Simulation summary

vdW-DF-C09 run on ordered WS₀.₅Se₁.₅ (P6̄m2), P6̄m2 ordering, 15% unlike pairs (remark: doubtful: it includes the strain energy of another functional's geometry) finished: configurational energy (P3m1 ordering taken as zero) = 1.941 meV atom⁻¹
PET-OMat-S (machine-learned potential) run on AgNaCl₂ (R3̄m) finished: configurational energy (P3m1 ordering taken as zero) = 1.876 meV atom⁻¹
PET-OMat-S (machine-learned potential) run on NbTaHfC₃ (P3̄m1), P3̄m1 ordering, 0% unlike pairs finished: configurational energy (P3m1 ordering taken as zero) = 18.94 meV atom⁻¹
r2SCAN meta-GGA run on ordered HfS₀.₄Se₁.₆ (P3̄m1), P3̄m1 ordering, 10% unlike pairs (remark: doubtful: it includes the strain energy of another functional's geometry) finished: configurational energy (P3m1 ordering taken as zero) = 0.066 meV atom⁻¹
GFN1-xTB (tight binding) run on ordered MoS₀.₅Se₁.₅ (P3̄m1), P3̄m1 ordering, 5% unlike pairs (remark: doubtful: it relaxed to a cell whose proportions differ from the given one's by over 8%) finished: configurational energy (P3m1 ordering taken as zero) = 5.513 meV atom⁻¹
GGA-PBEsol run on HfSeTe (P21/m) (remark: doubtful: it includes the strain energy of another functional's geometry) finished: configurational energy (P3m1 ordering taken as zero) = 2.764 meV atom⁻¹
optB88-vdW run on ZrTiVN3 (P-3m1), P-3m1 order with 0% unlike pairs (remark: doubtful: it includes the strain energy of another functional's geometry) finished: configurational energy (P3m1 ordering taken as zero) = 1.080 meV atom⁻¹
GFN1-xTB (tight binding) run on ordered MoS₁.₅Se₀.₅ (P6̄m2), P6̄m2 ordering, 15% unlike pairs (remark: doubtful: it relaxed to a cell whose proportions differ from the given one's by over 8%) finished: configurational energy (P3m1 ordering taken as zero) = -7.767 meV atom⁻¹
SevenNet-0 (machine-learned potential) run on W2S3Se (P-3m1) (remark: doubtful: it includes the strain energy of another functional's geometry) finished: configurational energy (P3m1 ordering taken as zero) = 1.203 meV atom⁻¹
GGA-PBEsol run on AlBP2 (P1), Cm order finished: configurational energy (P3m1 ordering taken as zero) = -47.18 meV atom⁻¹
DFT-LDA run on Cr₂Mo₂CN₃ (P6̄m2), P6̄m2 ordering, 15% unlike pairs (remark: doubtful: it includes the strain energy of another functional's geometry) finished: configurational energy (P3m1 ordering taken as zero) = 17.57 meV atom⁻¹
GGA-PBEsol run on VNbTiN₃ (P6̄m2), P6̄m2 ordering, 0% unlike pairs (remark: doubtful: it includes the strain energy of another functional's geometry) finished: configurational energy (P3m1 ordering taken as zero) = 8.753 meV atom⁻¹
r2SCAN+rVV10 run on Ga4Te3Se (P-3m1), P-3m1 order with 17% unlike pairs (remark: doubtful: it includes the strain energy of another functional's geometry) finished: configurational energy (P3m1 ordering taken as zero) = 0.105 meV atom⁻¹
DFT-LDA run on NbSSe (P6̄m2), P6̄m2 ordering, 5% unlike pairs (remark: doubtful: it includes the strain energy of another functional's geometry) finished: configurational energy (P3m1 ordering taken as zero) = 4.171 meV atom⁻¹
LAK run on InScYN₃ (P3̄m1), P3̄m1 ordering, 33% unlike pairs (remark: doubtful: it includes the strain energy of another functional's geometry) finished: configurational energy (P3m1 ordering taken as zero) = 0.438 meV atom⁻¹
GGA-PBEsol run on ordered Ta₀.₅Nb₀.₅C (P3̄m1) (remark: doubtful: it includes the strain energy of another functional's geometry) finished: configurational energy (P3m1 ordering taken as zero) = 1.851 meV atom⁻¹